First-principles data

Formula; Symmetry; Case; Method; Remark; Result
germanium telluride; -; sheet; DFT-LDA; doubtful; E_vac − E_CBM 3.9 eV
MgRuAs; P6̄2m; neutral As vacancy (next to 3 Mg and 6 Ru), 54-atom cell; DFT (PBEsol); -; DOS within ~0.4 eV of EF 0.516 states/eV per atom